First-principles data

MgPt2Al (P4/mmm) by GGA-PBEsol -> formation energy -0.93 eV/atom
Cs2F5Fe (P4/mmm, #123) by GGA-PBEsol -> formation energy -2.56 eV/atom
CuRh2Al (Fm-3m) by LDA -> formation energy -0.53 eV/atom
Be2CdTe4Zn (P3m1, #156) by GAM -> formation energy -0.01 eV/atom